trigonal Ag2 H8 Si1 Zn1 in P3m1, trigonal | optB88-vdW | density of states within about 0.4 eV of the Fermi level 0.131 states/eV per atom
monoclinic Cr3MnSe4 (chromium manganese selenide) in P2/m, monoclinic | GGA-PBEsol | net moment 0.09 μB/atom